Computed values

Calculations on the (100) MgNiSn2 surface (Cmmm, No. 65) (9.2 Å film) with HSE12s yield a workfunction of 4.21 eV.